* titanium mononitride (TiN) (Fm$\bar{3}$m, no. 225), open step along [11$\bar{2}$] on the Ti-terminated (111) surface, unreconstructed, one layer high, from the vicinal (7 11 9) surface with terraces 13.4 Å wide, lowest-energy edge termination in PBEsol at midway chemical potentials, whose least coordinated atom is Ti with 3 neighbours, with 1 more N atom per period than the crystal and its terraces would have: DFT-PBEsol (remark: the same calculation in r2SCAN+rVV10 missed its lab check; the unreconstructed terrace may be unstable against steps) ledge energy per edge period with μ at the mean of its pure-element bounds -963 meV, step formation energy β per unit length (chemical potentials halfway between the elemental limits) -186.7 meV/Å, titanium-rich step-edge formation energy per repeat (μ_Ti at its pure-element value) 981 meV, nitrogen-rich step-edge formation energy per repeat (μ_N at its pure-element value) -2906 meV
* tungsten disilicide (WSi$_2$), [3$\bar{3}$1] step on the (110) surface, C11b structure, unreconstructed, one layer high, from the vicinal (5 4 -3) surface with terraces 10.2 Å wide: LDA on rescaled PBEsol geometries (remark: the same calculation in r2SCAN+rVV10 missed its lab check) step formation energy E$_{step}$ per unit cell along the step 1110 meV, formation energy per unit length of step edge 142.0 meV/Å